{"formula": "rhombohedral ErNi₁₅O₅₆ThY₁₅", "sg": "R-3m, #166", "xc": "r2SCAN+U", "volume [Å³ per atom]": 11}
{"formula": "orthorhombic barium indium oxide BaIn₄O₇", "sg": "Cmcm, #63", "xc": "r2SCAN", "volume [Å³ per atom]": 14}
{"formula": "rhombohedral Ti-Pd-Sn compound Ti₂₅Pd₂₇Sn₂₆", "sg": "R3, #146", "xc": "r2SCAN", "volume [Å³ per atom]": 20}
{"formula": "AcBi12Sc11O36", "sg": "P1", "xc": "r2SCAN", "volume [Å³ per atom]": 14}